rVV10 run on BrCl3I8 (space group No. 1), -2.25% biaxial strain in the (100) plane (remark: without LO-TO splitting) finished: highest-frequency Γ mode without LO–TO splitting = 287 cm-1